Q: What does DFT-HSE06 give for NaAgCrBr6 (P312)?
A: The calculated gap of one spin is 4.19 eV.